DFT results

Formula	Symmetry	System	Theory	Remark	Result
W at the coincidence interface of Ru(0001) with β-Si3N4(0001)	-	substituting on the most open Ru site, one solute atom per 1.58 nm², matched at 25:3 surface cells, rotated by 30°, Si3N4 strained by 2.6% and 2.6%	DFT-r2SCAN	not checked against measurements; an idealized interface, with no sites tried inside the Si3N4	solute segregation energy, referenced to a substitutional site in bulk Ru (negative values favour segregation) 0.04 eV
MoSe2 (4 layers, stacked AbA BcB CaC AbA)	-	sites lettered from the bottom, anions in capitals, doped by two symmetric gates, carriers at 300 K, atoms held fixed	DFT (LDA)	not checked against measurements	proportion of carriers residing in layer 1 from the bottom for a total sheet electron density of 0.3×10¹³ cm⁻² 0.31; proportion of carriers residing in layer 2 from the bottom for a total sheet electron density of 0.3×10¹³ cm⁻² 0.41; proportion of carriers residing in layer 3 from the bottom for a total sheet electron density of 0.3×10¹³ cm⁻² 0.22; proportion of carriers residing in layer 4 from the bottom for a total sheet electron density of 0.3×10¹³ cm⁻² 0.06; proportion of carriers residing in layer 1 from the bottom for a total sheet electron density of 1×10¹³ cm⁻² 0.31; proportion of carriers residing in layer 2 from the bottom for a total sheet electron density of 1×10¹³ cm⁻² 0.39
InGaZnO4 (amorphous, low density, 5.24 g/cm³)	-	O atom (neighbours Ga at 1.85 Å (which has 4 O), Zn at 1.91 Å (3 O), Zn at 2.06 Å (4 O), Zn at 2.08 Å (3 O); 3.04 Å from the defect) at an O vacancy (charge 0; the missing O was bonded to 1 Ga and 3 Zn; nearest metals Ga at 1.6 Å, Zn at 1.7 Å, Zn at 2.5 Å, Zn at 2.6 Å and Zn at 3.7 Å)	r2SCAN ΔSCF	not checked against measurements; a learned potential made the glass	EB(O 1s) − ⟨EB(O 1s, defect-free film)⟩ 0.59 eV
one rhenium atom on an unsupported 1H-WS2 monolayer with a pair of sulfur vacancies stacked directly above one another in the two faces	-	-	rev-vdW-DF2 on r2SCAN+rVV10 geometries	not checked against measurements; assumes that the spin changes freely; leaving the opening costs more	ΔE‡ for passage through the sheet, relative to the landing site 2.65 eV
CH3NH2* → CH3NH* + H* on Mo(110)	-	-	optB88-vdW//rev-vdW-DF2	the same calculation in rev-vdW-DF2 missed its lab check	transition-state energy relative to the adsorbed reactant 0.80 eV; ETS relative to the gas-phase reactant -0.50 eV
monoclinic HfO2	P21/c	Pd on Hf's site, net spin 0 μB at charge 0 and 1 μB at charge -1	DFT-HSE06	from an extrapolated curve; such barriers missed their lab check, and real ones can be far lower	classical electron-capture energy barrier from the crossing of the configuration-coordinate curves, initial charge 0 1.02 eV
gas-phase reaction Co(CF3)(CO)4 → Co(CO)4 + CF3	-	-	PBE0-D3(BJ)	-	bond dissociation energy at 298 K (as an enthalpy) 186.1 kJ mol⁻¹; reaction entropy change at 298 K, 1 bar 201 J/(mol K)
clean GaN(10-10) surface with an adsorbed Rh_5 cluster	-	unreacted with the surface	r2SCAN+rVV10	this method missed its lab check; a larger cell may hold a lower, longer shape	energy of the heaped or upright form less the flat-lying form 0.21 eV
gas-phase dissociative electron attachment e⁻ + B(vinyl) → B⁻ + C2H3	-	-	ωB97M-V//ωB97X-D3(BJ)	not checked against measurements	thermodynamic energy threshold E_thr at 0 K 4.03 eV
gas-phase dissociative electron attachment e⁻ + InMe(SH) → In(SH)⁻ + CH3	-	-	PBE0-D3(BJ)//ωB97X-D3(BJ)	not checked against measurements	thermodynamic energy threshold E_thr at 0 K 0.34 eV
a-Al2O3 (7.2 OH/nm²)	-	reaction C3H9OSi* + H* → C3H10OSi at a full inhibitor layer of chlorotrimethylsilane (bound by SiMe3Cl + H* → SiC3H9* + HCl; 2.7 per nm²), 1.11 nm² cell	transition-state theory on ωB97M-V//r2SCAN+rVV10	r2SCAN+rVV10 missed its lab check on layers' densities and losses; one patch of a glass that a learned potential made; the slab has a lower form	common logarithm of the net per-site reaction rate in s⁻¹ at 150 °C, competition from other reactions ignored 2.7; common logarithm of the net per-site reaction rate in s⁻¹ at 250 °C, competition from other reactions ignored 5.8; common logarithm of the net per-site reaction rate in s⁻¹ at 350 °C, competition from other reactions ignored 7.9; common logarithm of the net per-site reaction rate in s⁻¹ at 450 °C, competition from other reactions ignored 9.1
Al(CH3)Cp adsorbed on Al/Ni-terminated NiAl(110)	-	-	r2SCAN+rVV10//rev-vdW-DF2	the same calculation in rev-vdW-DF2 missed its lab check	formation energy with Al(s), CH4(g) and H2(g) as reference states 5.89 eV
the gas-phase reaction SiMe3(OMe) + NH3 → SiMe3(NH2) + MeOH	-	-	transition-state theory on r2SCAN-D4//PBE0-D3(BJ)	not checked against measurements; the barrier from the reactants' complex may be much higher	log10 k_eff (s⁻¹) per molecule at 100 Pa co-reactant pressure and 200 °C -12.9; log10 k_eff (s⁻¹) per molecule at 100 Pa co-reactant pressure and 300 °C -10.3; log10 k_eff (s⁻¹) per molecule at 100 Pa co-reactant pressure and 400 °C -8.4
AlN	-	Ir incorporated on the Al sublattice	r2SCAN with HSE06 band edges	spin-orbit coupling matters here, and is left out; less sure for a partly filled d or f shell; the host's gap may be too narrow	trap level Et − Ev (+/2+) 1.68 eV; trap depth Ec − Et (+/2+) 3.92 eV; trap level Et − Ev (0/+) 2.43 eV; trap depth Ec − Et (0/+) 3.17 eV; trap level Et − Ev (-/0) 3.30 eV; trap depth Ec − Et (-/0) 2.29 eV
an O vacancy with added H near the interface of amorphous HfO2 on amorphous InGa3Zn2O8	-	1.0 Å into the amorphous HfO2 from interface 1	DFT-HSE06	one site in one model; not checked against measurements	H binding energy at fixed charge state q = +1 (free-atom reference, positive = bound) 3.61 eV
Cl dopant at the O site of amorphous In-Zn-O with cation ratio In:Zn = 2:1	-	at an O site originally bonded to In at 2.07 Å, In at 2.15 Å, In at 2.23 Å, In at 2.52 Å	HISS	a learned potential made the glass; not checked against measurements; one site in one model; includes a lasting rearrangement of the glass	energy change on filling the oxygen vacancy from ½Cl2 (charge 0 before and +1 after, Fermi level at the conduction band edge, negative if favourable) -1.64 eV; energy change on filling the oxygen vacancy from ½Cl2 (charge +2 before and +1 after, Fermi level at the conduction band edge, negative if favourable) -2.71 eV
gaseous As(iPr)Cl2	-	name: dichloro(isopropyl)arsine	ωB97X-D3(BJ)	-	zero-point energy 2.653 eV
the reaction Ru(dmbd)(CO)3(g) → Ru(s) + dmbd(g) + 3 CO(g)	-	dmbd: 2,3-dimethylbutadiene	CCSD(T) with measured sublimation enthalpies	-	reaction enthalpy at 298 K 1.86 eV
perovskite SrHfO3	-	(001) film at -3% biaxial strain, space group I4/mcm, pseudocubic axes a ≤ b	r2SCAN+rVV10	not checked against measurements	lattice constant a 3.953 angstrom; unit cell parameter b 3.953 angstrom; lattice constant c 4.192 angstrom; V per formula unit 65.50 Å3; mean angle subtended at a shared anion by adjacent octahedral cations 160.9 degrees
C2H2 adsorbed on the Si-precovered (13.0 nm⁻²), Ni/Si-terminated (111) surface of NiSi	-	1.16 nm² cell	rev-vdW-DF2	-	total net Bader charge summed over the adsorbate atoms -2.50 e; work function shift upon adsorption -0.21 eV; top harmonic vibrational frequency of the adsorbed species 2965 cm⁻¹
H loss from CH3N* to give CH2N* and H* on the Si-terminated (210) facet of TiSi (axis convention b < c < a)	-	-	RPBE//rev-vdW-DF2	not checked against measurements	ΔEr (each adsorbed species calculated separately) 0.72 eV
the aqueous cleavage of the Si-O bond of Si(OSiH3)F2-OSiH3 (a cluster model of SiO2) by NH3	-	3 further explicit waters, etchant at 1 mol/L, associative path	r2SCAN-D4/SMD//B3LYP-D4	this method missed its lab check; the change with temperature is unreliable	log10 of the pseudo-first-order Eyring rate constant per bond in s⁻¹ at 80 °C and 1 mol/L etchant 2.9
Au adatom defect on a suspended 1T-ZrSe2 monolayer	-	-	r2SCAN+rVV10 with spin–orbit coupling	such values missed their lab check	trap level Et − Ev (0/+) 0.45 eV; trap depth Ec − Et (0/+) 0.24 eV; position of the +1/0 defect transition level relative to E_vac -5.39 eV; trap level Et − Ev (-/0) 0.70 eV; trap depth Ec − Et (-/0) -0.01 eV; position of the 0/-1 defect transition level relative to E_vac -5.13 eV
aqueous-phase hydrolytic Si–Br bond scission facilitated by HF in the SiH2(SiH3)–Br cluster representing a halogen-etched Si surface	-	3 further explicit waters, etchant at 1 mol/L, associative path	PBE0-D3(BJ)/SMD//B3LYP-D4	this method missed its lab check; no saddle was found, so a constrained structure stands in for it	free energy of the Si–O bond-forming transition state TS1 relative to the isolated reactants at 25 °C 32.0 kJ mol⁻¹
WSi2	I4/mmm	Mo replacing W at a stacking fault with (110) fault plane, with a shift of 1/4[1-11]	DFT-r2SCAN	-	Bader charge of Mo at the site nearest the fault plane 0.15 e; nearest-neighbor distance of Mo on the site nearest the fault plane 2.587 angstrom; Bader charge on Mo in the bulk-like region far from the fault 0.18 e; shortest interatomic distance to Mo at a site far from the fault 2.607 angstrom; ΔV_rel at a site remote from the fault plane -0.2 Å3
bixbyite In2O3	-	In monovacancy, on the In site with 6 O neighbours at a mean 2.19 Å, net spin 3 μB at charge +2 and 2 μB at charge +1	DD-r2SCAN	the same atoms are lower as another defect; the spin is unsure	trap level Et − Ev (+/2+) 1.14 eV; trap depth Ec − Et (+/2+) 2.38 eV
gas-phase reaction InPhCl2 → InCl2 + Ph	-	-	ωB97M(2)//PBE0-D3(BJ)	not checked against measurements	bond dissociation energy at 298 K (as an enthalpy) 310.6 kJ mol⁻¹
amorphous InGaO_x (In/Ga = 1/2)	-	In atom (bonded to 6 O; 3.96 Å from the defect) at interstitial H (charge -1; as H on metal; nearest metals Ga at 1.8 Å, In at 1.9 Å, In at 2.7 Å, Ga at 2.9 Å and Ga at 3.4 Å)	LAK on r2SCAN geometries	such values missed their lab check, which had only other elements; a learned potential made the glass; usually not the lowest form at this charge; the sign means little, as η is near 1	¹¹⁵In NMR quadrupolar coupling parameter C_Q 188 MHz
a-Si3N4 with an areal density of 4.3 per nm² for NH2 and 4.3 per nm² for NH	-	reaction [C5H7O2]* + Ru(tmm)(CO)3 → [C5H7O2]Ru(tmm)(CO)2* + CO (Ru(tmm)(CO)3 = tricarbonyl(trimethylenemethane)ruthenium) at a full inhibitor layer of acetylacetone (enol) (bound by Hacac + NH2* → C5H7O2* + NH3; 3.4 per nm²), less one molecule per cell,, 1.16 nm² cell, gas at 10 Pa	transition-state theory on HSE06-D3(BJ)//r2SCAN+rVV10	not checked against measurements; an unconfirmed saddle; its edge-sharing tetrahedra may be unusually reactive; one patch of a glass that a learned potential made; the slab has a lower form; with estimated vibrations	common logarithm of the net per-site reaction rate in s⁻¹ at 150 °C, competition from other reactions ignored -16.1; common logarithm of the net per-site reaction rate in s⁻¹ at 250 °C, competition from other reactions ignored -13.1; common logarithm of the net per-site reaction rate in s⁻¹ at 350 °C, competition from other reactions ignored -11.0
isolated neutral P–Cs atom pair	-	lowest electronic state found	scalar-relativistic r2SCAN	-	energy of the next electron configuration found above the lowest at 0.25 Å separation 0.33 eV; energy of the next electron configuration found above the lowest at 0.35 Å separation 0.75 eV; energy of the next electron configuration found above the lowest at 0.5 Å separation 0.26 eV; energy of the next electron configuration found above the lowest at 0.6 Å separation 0.01 eV; energy of the next electron configuration found above the lowest at 0.7 Å separation 0.89 eV; energy of the next electron configuration found above the lowest at 1 Å separation 0.13 eV
the fcc Rh(111) / 3.6 C atoms per nm² / fcc Rh(111) junction	-	listed from the bottom up, close-packed rows parallel, the two leads aligned	DFT-r2SCAN	an idealized interface	Bader charge of interlayer C, averaged over atoms -0.59 e; minimum C–Rh separation 2.00 angstrom
the gas-phase reaction InCl2(NEt2) → InCl2(NHEt) + C2H4	-	-	PBE0-D3(BJ)	not checked against measurements	single-step enthalpy barrier at 298 K 252.6 kJ mol⁻¹; single-step entropy of activation, ΔS‡, at 298 K and 1 bar 3 J/(mol K)